Computed values

PET-MAD-S 1.6 (machine-learned potential) run on LaPd2Ge2 (I4/mmm), at 4 GPa finished: lowest zone-center optical phonon frequency (negative if imaginary) = 77.17 cm-1
GGA-PBE run on trigonal Sn2GeTe3 (P-3m1), -1% [0001] uniaxial strain finished: cell volume per atom = 31 A^3/atom